hydroxylated monoclinic ZrO2(-111), with 4.5 bridging OH per nm², Hf atom (bonded to 4 Cl, and to 2 O of the surface) of intact adsorbed HfCl4, coverage 0.75 per nm² | HSE06 ΔSCF on r2SCAN+rVV10 geometries (remark: its lab check passed, but had no case like this; its calibration, in a metal, may not carry over; a bond of the surface opens; less sure for a transition metal in a compound) | E_B(Hf 4f7/2) (adsorbate-free surface E_vac = 0, calibrated to one experimental line): 21.76 eV
α-cristobalite SiO2(101) with 4.9 single silanols per nm², Hf atom (in C2H5Cl2HfO2; bonded to 2 O and 2 Cl, and to 2 O of the surface) of the adsorbed product of the step O-HfCl3* + glycol → O-HfCl2(OCH2CH2OH)* + HCl (earlier: HfCl4 binds at O-H and loses Cl as HCl), coverage 0.61 per nm² | HSE06 ΔSCF on r2SCAN+rVV10 geometries (remark: its lab check passed, but had no case like this; its calibration, in a metal, may not carry over; the product may have lower forms; less sure for a transition metal in a compound) | E_B(Hf 4f7/2) (adsorbate-free surface E_vac = 0, calibrated to one experimental line): 22.97 eV
amorphous HfO2 with 6.7 OH per nm², surface Hf atom (bonded to 6 O, and to O of the adsorbate; 3.2 Å below the adsorbate-free surface's top heavy atom) beside intact adsorbed SiMe3(OMe), coverage 0.84 per nm² | PBEsol ΔSCF on r2SCAN+rVV10 geometries (remark: its lab check passed, but had no case like this; one small patch, and a learned potential made the glass; its calibration, in a metal, may not carry over; less sure for a transition metal in a compound) | E_B(Hf 4f7/2) (adsorbate-free surface E_vac = 0, calibrated to one experimental line): 20.45 eV
hydroxylated α-Al2O3(0001), with 15.3 bridging OH per nm², Hf atom (in Br3Hf; bonded to 3 Br, and to 3 O of the surface) of the adsorbed product of the step O-H* + HfBr4 → O-HfBr3* + HBr, coverage 0.73 per nm² | PBEsol ΔSCF on r2SCAN+rVV10 geometries (remark: its lab check passed, but had no case like this; its calibration, in a metal, may not carry over; the product may have lower forms; less sure for a transition metal in a compound) | E_B(Hf 4f7/2) (adsorbate-free surface E_vac = 0, calibrated to one experimental line): 20.62 eV
adsorbate-free Ru(0001), Hf atom (bonded to 12 C) of intact adsorbed HfCp2Me2, surface coverage 0.99 nm⁻² | PBEsol ΔSCF on r2SCAN+rVV10 geometries (remark: its lab check passed, but had no case like this; its calibration, in a metal, may not carry over; at best metastable, as a reacted form is lower; a charge-transfer final state, so the main line may lie higher; less sure for a transition metal in a compound) | E_B(Hf 4f7/2) (E_F = 0, calibrated to one experimental line): 15.57 eV
gaseous tetrakis(tert-butoxo)hafnium (Hf(OtBu)4), Hf atom (bonded to 4 O), molecule in isolation | r2SCAN ΔSCF on r2SCAN+rVV10 geometries (remark: its lab check passed, but lacked some of these elements; its calibration, in a metal, may not carry over; less sure for a transition metal in a compound) | Hf 4f7/2 ionization potential (IP, relative to vacuum, aligned to one experimental line): 21.07 eV